Q: What does DFT-r2SCAN give for monoclinic Co2Y3La (space group C2/m)?
A: The ρλ product along the least favorable axis is 50.7 ×10⁻¹⁶ Ω m² and the degree of transport spin polarisation is 17 %.

Task: estimate the r2SCAN+U result for MgZnMn2O6 (space group R3).
Answer: average volume per atom 9.7 Å³ per atom

Q: What does r2SCAN+U give for monoclinic NiCa2AtO6 (space group P21/c)?
A: The calculated band gap in the presence of spin-orbit coupling is 0.00 eV.

Q: What does DFT-r2SCAN give for monoclinic Cu3O2F2 (space group P21/c)?
A: The shear modulus is 33.6 GPa, the Young's modulus is 90.3 GPa, the Poisson's ratio is 0.34, the density is 5.43 g/cm^3, the bulk modulus −V(∂P/∂V) is 93.3 GPa and the Ranganathan–Ostoja-Starzewski anisotropy index is 0.29.

Q: What does r2SCAN+U give for tetragonal InCoLiF6 (space group P42nm)?
A: The largest spin magnetic moment in an atom-centered sphere is 2.65 μ_B and the energy of the most stable non-altermagnetic spin configuration with respect to the most stable altermagnetic one is -0.5 meV per magnetic atom.

Q: What does DFT-r2SCAN give for monoclinic Zn3Cu4Sc2 (space group C2/m)?
A: The ħω_p (intraband, unscreened) is 4.49 eV, the minimum unscreened plasma energy over polarizations is 4.07 eV, the lowest-energy plasmon is 13.37 eV, the plasmonic quality factor −ε1/ε2 at 633 nm is 0.69, the solar absorptance of an opaque sample is 38 % and the fraction of daylight transmitted by a 10-nm-thick film is 38 %.

Task: estimate the DFT-r2SCAN result for orthorhombic GaBa4Ge3 (space group Pmm2).
Answer: stiffness coefficient c44 16.7 GPa, stiffness coefficient c55 12.0 GPa and stiffness coefficient c66 35.7 GPa

Task: estimate the DFT-r2SCAN result for rhombohedral Al9Y2La (space group R-3m).
Answer: mean Bader atomic volume of lanthanum 23.6 Å3, mean Bader atomic volume of yttrium 17.2 Å3 and mean Bader atomic volume of aluminum 20.1 Å3

Task: estimate the DFT-r2SCAN result for tetragonal La5BaS8 (space group I-4).
Answer: stiffness coefficient c16 2.2 GPa

Task: estimate the DFT-r2SCAN result for cubic ordered Hf0.5Zr0.5Ni2 (space group F-43m).
Answer: ΔEf -0.42 eV atom⁻¹

Q: What does DFT-r2SCAN give for monoclinic InPt2SrSb (space group P21/m)?
A: The total DOS at the Fermi energy calculated with SOC is 0.50 per eV per atom.

Task: estimate the r2SCAN+U+rVV10 result for trigonal Mn2CuKBr8 (space group P-3).
Answer: K 3p orbital occupancy per atom 6.0, centre of gravity of the occupied K 3p states with respect to the Fermi energy -12.70 eV, Cu 3d orbital occupancy per atom 9.4, centre of gravity of the occupied Cu 3d states with respect to the Fermi energy -3.18 eV, Mn 3d orbital occupancy per atom 5.2 and centre of gravity of the occupied Mn 3d states with respect to the Fermi energy -3.40 eV

Q: What does DFT-HSE06 give for tetragonal AgBaPS4 (space group I-4)?
A: The calculated band gap Eg is 3.35 eV.

Task: estimate the DFT-r2SCAN result for Pd5Ag6 (space group C2/m).
Answer: average interband dielectric loss factor ε″ over the 800–2500 nm band 31

Task: estimate the r2SCAN+U+rVV10 shifted to the HSE06 gap result for orthorhombic MnCl2·H2O (space group Pnma).
Answer: photon energy at which the direct absorption coefficient reaches 1 μm⁻¹ 5.67 eV, calculated onset–gap separation (E_onset − E_gap) 0.77 eV, photon energy at which the direct absorption coefficient reaches 10 μm⁻¹ 6.73 eV, direct contribution to the absorption coefficient at 589 nm 0.00 per μm and ideal solar conversion efficiency of a 0.5 micron thick PV cell without phonon-assisted absorption 0.0 %

Q: What does r2SCAN+U give for monoclinic Au2PdNiO4 (space group C2/m)?
A: The bulk modulus is 164 GPa.